First-principles data

formula & space group & case & method & remark & isotropic part of the ¹⁷O hyperfine tensor [MHz] & anisotropic part b of the ¹⁷O hyperfine interaction (A∥ = a_iso + 2b) [MHz] \\
\hline
ZnGaInO4 & P2/m, #10 & O_i-Sn_Ga associate, Ga and Zn ordered in rows, charge 0, spin 1/2, about C1 symmetry, nucleus: O with 1 Ga at 1.96 Å and 3 In at 2.14 to 2.32 Å, 2.38 Å from the atom with the most spin & r2SCAN on HSE06 geometries & this charge is never the stable one; in a test radical the isotropic part was over 25% off the all-electron value & -35.2 & -17.8 \\